Simulation summary

PBEsol on HSE06 geometries predicts that a Tc substitutional on In in cubic In2O3 (charge +2, spin 1, on the In site with 6 O at a mean 2.19 Å, about C2 symmetry, nucleus: In with 6 O at 2.10 to 2.32 Å, 3.87 Å from the atom with the most spin, mean of 2 alike) has a quadrupole coupling eQVzz/h of ¹¹⁵In of -163 MHz and a net spin on the atom (in its Voronoi cell) of 0.002 electrons.

optB88-vdW//rev-vdW-DF2 gives the H2O* + O* → 2 OH* reaction on iridium (211) predosed to 9.1 O per nm² (cell cross-section 1.09 nm^2) (remark: not checked against measurements; the layer rearranges into a higher form than its reference, and a lower one may exist; the layer has a lower arrangement that the search missed; the search may have missed a lower arrangement of the layer) a reaction energy (each species adsorbed separately) of 0.05 eV.

optB86b-vdW on r2SCAN geometries predicts that Rh diffusion via vacancies in TiAl3 [I4/mmm] (from substitutional Rh on the Al sublattice plus an Al vacancy, the most stable pair having Rh on an Ti site) (remark: not checked against measurements; activation energies built on it missed their lab check) has a migration barrier (within the (001) plane) of 1.36 eV, a upper bound on the migration barrier (in all three dimensions) of 1.90 eV and a top of the highest hop in which the guest moves (above the lowest guest-vacancy pair) of 1.36 eV.

r²SCAN gives an O atom (bonded to 2 In, 1 Ga and 1 Zn; 3.15 Å from the defect) at an O vacancy holding one H (charge +1; as H on metal; the missing O was bonded to 2 In and 1 Ga; nearest metals Ga at 1.8 Å, In at 2.2 Å, In at 2.3 Å, In at 3.6 Å and Ga at 3.7 Å) in amorphous mixed oxide of indium, gallium and zinc in the atomic proportions 3:2:1 (remark: not checked against measurements; a learned potential made the glass; without the cell's charged background, about 0.2 eV higher per unit of positive charge; with the core hole its sign may differ) an initial-state O 1s binding-energy shift (relative to its element's mean in the defect-free film) of 0.23 eV and an initial-state O 1s binding-energy shift (relative to the same atom without the defect) of 0.11 eV.

rev-vdW-DF2 predicts that an ordered monolayer of the alcohol C8H18O (R-OH → RO* + H*, R = octyl, H* on a surface anion) on pristine (100) face of MgO (3.79 molecules/nm², 1 per cell) (remark: not checked against measurements; protons moved, so the layer isn't quite the equation's product) has a reaction energy per molecule (from the uncoated surface and the gas, negative if favourable) of -1.26 eV and a reaction energy per area (from the uncoated surface and the gas, negative if favourable) of -4.8 eV/nm².

HSE06 ΔSCF on r2SCAN geometries gives Cl on C's site next to Si on C's site in 4H-SiC [P63mc] (4H polytype, charge +3, on the C site with 4 Si at 1.89 Å, atom: C with 4 Si at 1.82 to 1.91 Å, 3.2 Å from the defect) (remark: such values missed their lab check) a core-level C 1s binding-energy shift (relative to the same site in the perfect crystal) of 1.40 eV and a core-level C 1s binding-energy shift (relative to the mean over C's sites in the perfect crystal) of 1.38 eV.

DLPNO-CCSD(T)/CBS//B3LYP-D4 plus ωB97M-V/SMD solvation with no outer waters and a literature proton hydration energy predicts that the equilibrium [TeO(C2O4)(OH)3]⁻(aq) + H2O ⇌ [TeO(C2O4)(OH)4]²⁻(aq) + H⁺(aq) (ligand, in any protonation state: oxalate) (remark: the same calculation in ωB97M-V/SMD missed its lab check; the method's mean absolute error on like measurements is 4.4 log units) has a pKa at 25 °C of 10.9.

LDA on PBEsol geometries predicts that nitrogen atoms inserted at random interstitial positions in IrAl [Pm-3m] (defect-to-lattice-site ratio 6.1:100, initialized at the site selected by a machine-learned force field) (remark: the interstitials may not be on their most stable site; many interstitials left their starting site) has a change in energy per interstitial (if begun instead on the site that a DFT search chose) of -0.09 eV.

HSE06 predicts that a Cd substitutional on In paired with a C substitutional on P in zinc blende InP (S = 1/2 center, net charge -1, symmetry ~C3v) has a net spin on all the C atoms of 0.70 electrons, a net spin on all the Cd atoms of 0.06 electrons, a net spin on all the In atoms of 0.01 electrons and a net spin on all the P atoms of 0.24 electrons.

PBEsol (partly with r2SCAN force constants) + T-matrix and Boltzmann transport gives a C substitutional on O in argutite (GeO2) (1×10²⁰ defects per cm³ in the -1 charge state, 1 unpaired spin each, without phonon-carrier scattering, isotropic average) (remark: the same calculation in r2SCAN missed its lab check on dopants that give free carriers; the defect's scattering is probably a little low; leaves out scattering by the defect's spin or reorientation) a lattice thermal conductivity at 300 K (free paths limited by boundaries to 20 nm) of 12.9 W/(m K), a lattice thermal conductivity at 300 K (free paths limited by boundaries to 100 nm) of 22.8 W/(m K) and a lattice thermal conductivity at 300 K (free paths limited by boundaries to 1000 nm) of 34.0 W/(m K).

r2SCAN+rVV10 predicts that Zn+Hf co-substituted Al0.67Sc0.33N in the zinc blende structure (cation site fractions: Zn 2.08%, Hf 2.08%) (fully relaxed Al30Sc16HfZnN48 supercell, one special quasi-random structure) has an effective coordination number of Hf of 4.0, a mean bond length of Hf of 2.039 Å, an effective coordination number of N of 3.8 and a mean bond length of N of 1.955 Å.

PBEsol on HSE06 geometries predicts that Ga on Si's site next to interstitial Cr in diamond cubic Si [Fd-3m] (charge +1, spin 2, about Cs symmetry, nucleus: Si with 4 Si at 2.33 to 2.41 Å and 1 Cr at 2.54 Å, 2.54 Å from the atom with the most spin) has a net spin on the atom (in its Voronoi cell) of 0.089 electrons.

PBEsol predicts that ordered Zr-for-Ti substitution (1 per 8 Ti sites) in TiN [Fm-3m] (neutral Ti7ZrN8 cell of symmetry Fm-3m, in tension along [100], other stresses relaxed) has a true tensile stress (at 13.8% tensile strain) of 34.2 GPa, a true tensile stress (at 15% tensile strain) of 34.1 GPa, a true tensile stress (at 17.5% tensile strain) of 33.4 GPa and a true tensile stress (at 20% tensile strain) of 32.3 GPa.

PBEsol predicts that the band of the O-H stretch of hydrogen-bonded OH bonded to Hf and two La (one mode per cell) at the reacting site before the step O-HfCl3* + H2O → O-HfCl2(OH)* + HCl (earlier: HfCl4 binds at O-H and loses Cl as HCl) on hydroxylated hexagonal La2O3(0001), with 10.0 OH per nm² (1.2 nm² cell) (remark: not checked against measurements; one of several forms of this termination) has an infrared intensity (per cell, field normal to the surface) of 3.5 km/mol.

transition-state theory on rev-vdW-DF2 with r2SCAN+rVV10's prefactor gives Au adatom on graphene, biaxial tensile strain ε = 1.5%, single-adatom limit (remark: the same calculation in r2SCAN+rVV10 missed its lab check on barriers; only a scale, as the barrier is under 3 kT) a rate per path of hopping in the easiest direction (25 °C) of 1.5e+11 s⁻¹, a rate per path of hopping in the easiest direction (100 °C) of 2e+11 s⁻¹, a rate per path of hopping in the easiest direction (250 °C) of 2.8e+11 s⁻¹ and a rate per path of hopping in the easiest direction (400 °C) of 3.3e+11 s⁻¹.

PBE0-D3(BJ) on r2SCAN+rVV10 geometries gives the reaction Si-Si + NH3 → Si-NH2 + H-Si of one molecule with one Si-Si bond in silicon-rich amorphous SiN:H network in which H makes up 13% of the atoms (Si52N56H16 cell) (at one 2.37 Å bond picked as typical, with the attacked Si bonded to 2 N and 2 Si, and the leaving Si to 1 H, 2 N and 1 Si at angles of 100°, 114° and 119° to the bond) (remark: the glass is a bond-switching model; the highest of 2 saddles; a higher saddle may lie on the way) a computed gap of the cell at Γ (at the transition state) of 3.91 eV.

r2SCAN+rVV10 predicts that the reaction Si-H + H2 → Si-H + H2 of one molecule with one Si-H bond in hydrogenated a-SiCN containing 21 atom % H (Si46N32C26H28 supercell) (at one 1.49 Å bond picked for a low transition state, with the attacked Si bonded to 1 H, 1 N and 2 C, and the leaving H to 1 Si, at the transition state) (remark: the glass is a bond-switching model; other bonds change too) has a Bader charge of the attacked Si of 2.66 e, a Bader charge of the leaving H of -0.62 e, a Bader charge of the molecule's attacking H of -0.20 e and a Bader charge of the transferred H of 0.07 e.

RPBE predicts that diffusion of the pair of substitutional Cu and a vacancy on Si sites along the (011) twin boundary in MnP-type NiSi (remark: not checked against measurements) has a segregation energy from the same defect in bulk NiSi (negative if bound) of -0.29 eV.

ωB97M(2) with measured sublimation enthalpies predicts that the reaction Co(Me-amd)2(g) + 21/10 (CH3)3CNH2(g) → Co(s) + 21/10 CH3C(CH2)NH2(g) + 14/5 CHCNH2(g) + 3/5 N2(g) + 9/2 CH4(g) (Me-amd: N,N'-dimethylacetamidinate) (remark: the same calculation in ωB97M-V missed its lab check) has a reaction enthalpy at 298 K of 5.42 eV.

rev-vdW-DF2 predicts that a bilayer of PtSSe (Se-Pt-S from the bottom) on PtSSe (S-Pt-Se from the bottom) in AbC CbA stacking (site letters run upward through the stack, cations lowercase and anions uppercase) (remark: not checked against measurements; sensitive to the choice of valence shells) has an energy relative to AbC AcB stacking of 102.66 meV per unit cell and an interlayer spacing between the facing atomic planes of 3.792 Å.

r2SCAN+rVV10 gives one Sc atom on free-standing monolayer 1T-TiS2 with two S vacancies, one in each face and as close as they can be (where it lands) a Bader charge of Sc of 1.52 e, a Hirshfeld moment of Sc of 0.49 μB, a net spin moment of 3 μB, a shortest Sc-S distance of 2.43 Å and a shortest Sc-Ti distance of 2.98 Å.

PBEsol predicts that the band of the rock of CH2 bonded to C and N (mixed with the rock of CH3 bonded to C; the lower in wavenumber of 2 such; 2 modes per cell) at the reacting site before the step O-H* + (O)2Hf(NEtMe)2* → (O)3Hf(NEtMe)* + HNEtMe (earlier: Hf(NEtMe)4 binds at O-H and loses NEtMe as HNEtMe, then the grafted group loses NEtMe as HNEtMe to another O-H) on amorphous SiO2 with 4.1 OH/nm² (supercell cross-section 1.5 nm²) (remark: not checked against measurements; one small patch, and a learned potential made the glass; rough, from few k-points) has an infrared intensity (per cell, summed over both in-plane directions) of 8.6 km/mol.

LAK on r2SCAN geometries gives InAlP2 (P-4m2) with Sn on 6.25% of the In sites (6.8×10²⁰ cm⁻³) (ordered alloy, periodic array of neutral dopants, at the undoped r2SCAN lattice, no spin-orbit coupling) (remark: not checked against measurements; its carriers are neither clearly free nor bound) a magnetic moment per dopant of 0.92 μB, a magnetic moment on Sn of 0.14 μB and a magnetic moment on Sn's neighbors of 0.25 μB.

PBEsol gives Y/W co-substituted Pca2₁ HfO2 (Y on 6.25% of cation sites, W on 3.12% of cation sites) (fully relaxed, one Hf29Y2WO64 special quasirandom structure (SQS), single-domain, x_1 along the long axis and x_3 along P, with P referenced to fluorite) (remark: not checked against measurements) a piezoelectric constant d33 of -2.1 pm/V, a piezoelectric constant d31 of -3.2 pm/V, a piezoelectric constant d32 of -1.9 pm/V, a piezoelectric constant d15 of -2.6 pm/V, a piezoelectric constant d24 of 7.9 pm/V and a piezoelectric constant d33,f of a clamped film (along c) of -3.69 pm/V.